Simulation summary

Crystal, Space group, Case, Functional, Remark, Result
monoclinic Y3CoTe, "P21/m, monoclinic", "(010) surface plane, 11.6 Å thick", r2SCAN meta-GGA, -, mean distance to the nearest neighbour 2.672 Å; distance between the film's outermost nuclei 10.72 Å; shortest distance between two atoms 2.218 Å
orthorhombic ZnO, "Pnma, orthorhombic", "(100) surface plane, 8.5 Å thick", HSE06 hybrid DFT, -, mean distance to the nearest neighbour 1.891 Å; distance between the film's outermost nuclei 6.449 Å; shortest distance between two atoms 1.849 Å
Y3Ag8, -, "(001)-oriented film, approximately 11 Å thick, {210} in cubic notation, with gold replacing the outermost silver", DFT (PBEsol), -, mean distance to the nearest neighbour 2.868 Å; height between the outermost atoms 9.012 Å; distance from a replaced site to the nearest atom of the rest of the film 2.840 Å
Lu2O3, R-3c, "(0001) surface, 9.8 Å film", HSE06 hybrid DFT, -, mean distance to the nearest neighbour 2.122 Å; distance between the film's outermost nuclei 8.549 Å; shortest distance between two atoms 2.018 Å
monoclinic Cs2Ge3Te5, "C2/m, monoclinic", "(010) surface plane, 8.7 Å thick", r2SCAN meta-GGA, -, mean distance to the nearest neighbour 2.898 Å; distance between the film's outermost nuclei 7.474 Å; shortest distance between two atoms 2.552 Å
Y6BS5, C2/m, "(100) surface, 9.4 Å film", r2SCAN meta-GGA, -, mean distance to the nearest neighbour 2.629 Å; distance between the film's outermost nuclei 9.028 Å; shortest distance between two atoms 2.484 Å
monoclinic Ca2ScCu9, "C2/m, monoclinic", "(100) surface plane, 4.1 Å thick", r2SCAN meta-GGA, -, mean distance to the nearest neighbour 2.518 Å; distance between the film's outermost nuclei 3.115 Å; shortest distance between two atoms 2.373 Å
β-CsBiS2, -, "(001) surface plane, 7.2 Å thick", HSE06 hybrid DFT, -, mean distance to the nearest neighbour 2.722 Å; distance between the film's outermost nuclei 6.339 Å; shortest distance between two atoms 2.438 Å
tetragonal TbNi2P2, "I4/mmm, tetragonal", "(100) surface plane, 7.7 Å thick", DFT (PBEsol), -, mean distance to the nearest neighbour 2.326 Å; distance between the film's outermost nuclei 5.891 Å; shortest distance between two atoms 2.171 Å
rhombohedral Rh3Co4, "R3m, rhombohedral", "(11-20) surface plane, 5.2 Å thick", DFT (PBEsol), -, mean distance to the nearest neighbour 2.400 Å; distance between the film's outermost nuclei 3.869 Å; shortest distance between two atoms 2.300 Å
beta-Nb2C, "P-31m, trigonal", "(10-10) surface plane, 10.9 Å thick", r2SCAN meta-GGA, -, mean distance to the nearest neighbour 2.134 Å; distance between the film's outermost nuclei 9.252 Å; shortest distance between two atoms 2.028 Å
tetragonal Hf4NbC2N3, "I4mm, tetragonal", "(110) surface plane, 9.0 Å thick", r2SCAN meta-GGA, -, mean distance to the nearest neighbour 2.161 Å; distance between the film's outermost nuclei 6.968 Å; shortest distance between two atoms 2.038 Å
orthorhombic Mn2Pt6Ni, "Fmmm, orthorhombic", "(001) surface plane, 11.6 Å thick", DFT (PBEsol), not the ground state, mean distance to the nearest neighbour 2.593 Å; distance between the film's outermost nuclei 9.617 Å; shortest distance between two atoms 2.556 Å
hexagonal Zr2SbP, "P63/mmc, hexagonal", "(11-20) surface plane, 7.6 Å thick", r2SCAN meta-GGA, -, mean distance to the nearest neighbour 2.621 Å; distance between the film's outermost nuclei 6.224 Å; shortest distance between two atoms 2.505 Å
monoclinic HfVO4, "P21/c, monoclinic", "(001) surface plane, 4.9 Å thick", r2SCAN meta-GGA, -, mean distance to the nearest neighbour 1.889 Å; distance between the film's outermost nuclei 4.166 Å; shortest distance between two atoms 1.715 Å
trigonal Hf2N, "P-3m1, trigonal", "(10-10) surface plane, 13.9 Å thick", r2SCAN meta-GGA, -, mean distance to the nearest neighbour 2.214 Å; distance between the film's outermost nuclei 12.62 Å; shortest distance between two atoms 2.100 Å
Ba3Au2Ge4, -, "(001) film, about 9 Å thick (on the ordered crystal's own axes), with Sr for the outermost Ba", DFT (PBEsol), -, mean distance to the nearest neighbour 2.779 Å; height between the outermost atoms 6.616 Å; distance from a replaced site to the nearest atom of the rest of the film 3.278 Å
trigonal Cs2Y2S3Te, "P3m1, trigonal", "(11-20) surface plane, 4.1 Å thick", HSE06 hybrid DFT, -, mean distance to the nearest neighbour 2.864 Å; distance between the film's outermost nuclei 3.063 Å; shortest distance between two atoms 2.573 Å
orthorhombic MgPd2As, "Pnma, orthorhombic", "(001) surface plane, 14.0 Å thick", r2SCAN meta-GGA, -, mean distance to the nearest neighbour 2.540 Å; distance between the film's outermost nuclei 12.92 Å; shortest distance between two atoms 2.422 Å
trigonal RhNi2Te6, "P-31m, trigonal", "(11-20) surface plane, 6.7 Å thick", r2SCAN meta-GGA, -, mean distance to the nearest neighbour 2.519 Å; distance between the film's outermost nuclei 5.667 Å; shortest distance between two atoms 2.503 Å
monoclinic YWN3, "C2/m, monoclinic", "(010) surface plane, 3.6 Å thick", HSE06 hybrid DFT, -, mean distance to the nearest neighbour 1.912 Å; distance between the film's outermost nuclei 4.308 Å; shortest distance between two atoms 1.747 Å
trigonal PdNiIn3, "P-3m1, trigonal", "(10-10) surface plane, 15.4 Å thick", r2SCAN meta-GGA, -, mean distance to the nearest neighbour 2.631 Å; distance between the film's outermost nuclei 14.31 Å; shortest distance between two atoms 2.499 Å
monoclinic CuIrS2, "C2/m, monoclinic", "(100) surface plane, 5.8 Å thick", HSE06 hybrid DFT, -, mean distance to the nearest neighbour 2.356 Å; distance between the film's outermost nuclei 4.865 Å; shortest distance between two atoms 2.343 Å
hexagonal CsZnAs, "P-6m2, hexagonal", "(11-20) surface plane, 10.6 Å thick", HSE06 hybrid DFT, -, mean distance to the nearest neighbour 2.774 Å; distance between the film's outermost nuclei 9.784 Å; shortest distance between two atoms 2.305 Å
orthorhombic TiPt, "Pnma, orthorhombic", "(100) surface plane, 10.1 Å thick", DFT (PBEsol), -, mean distance to the nearest neighbour 2.609 Å; distance between the film's outermost nuclei 8.981 Å; shortest distance between two atoms 2.577 Å
monoclinic LaRhGe, "C2/m, monoclinic", "(001) surface plane, 20.7 Å thick", r2SCAN meta-GGA, -, mean distance to the nearest neighbour 2.553 Å; distance between the film's outermost nuclei 18.80 Å; shortest distance between two atoms 2.453 Å
trigonal Sc2CuGa3, "P3m1, trigonal", "(11-20) surface plane, 6.3 Å thick", r2SCAN meta-GGA, -, mean distance to the nearest neighbour 2.609 Å; distance between the film's outermost nuclei 4.660 Å; shortest distance between two atoms 2.408 Å
TlCoCl3, P63/mmc, "(10-10) surface, 5.9 Å film", r2SCAN meta-GGA, -, mean distance to the nearest neighbour 2.566 Å; distance between the film's outermost nuclei 3.790 Å; shortest distance between two atoms 2.404 Å
hexagonal Ta2MoN3, "P-62m, hexagonal", "(10-11) surface plane, 9.7 Å thick", r2SCAN meta-GGA, -, mean distance to the nearest neighbour 2.025 Å; distance between the film's outermost nuclei 8.867 Å; shortest distance between two atoms 1.947 Å
C49 TiSi2, Cmcm, "(110) surface, 17.0 Å film", r2SCAN meta-GGA, -, mean distance to the nearest neighbour 2.471 Å; distance between the film's outermost nuclei 15.93 Å; shortest distance between two atoms 2.371 Å
tetragonal GaAl4As3Sb2, "I-4m2, tetragonal", "(100) surface plane, 6.2 Å thick", HSE06 hybrid DFT, -, mean distance to the nearest neighbour 2.500 Å; distance between the film's outermost nuclei 4.847 Å; shortest distance between two atoms 2.451 Å
NbWS2Se2, C2/m, "sheet, 1 layer", r²SCAN+D3(BJ), -, mean distance to the nearest neighbour 2.457 Å; height between the outermost atoms 3.425 Å; lattice constant a 3.328 Å; lattice constant b 5.755 Å